First-principles data

crystal; case; functional; remark; stable charge across the gap of monolayer MoS2 [e]
Si–F group in place of an Si–O• dangling bond near the interface of amorphous SiO₂ on monolayer MoS₂; distance from interface 1 into the amorphous SiO₂: 1.5 Å; HISS; "one site in one model; shallow levels aren't counted"; 0.00
interstitial H atom close to the interface of amorphous Al₂O₃ with single-layer MoS₂; depth 0.1 Å in 1L-MoS₂ (from interface 2), 1 O neighbours at q = +1, 1 Al neighbours at q = -1; HISS; "one site in one model; shallow levels aren't counted; includes a wider rearrangement of the stack; its depth differs with its charge"; 1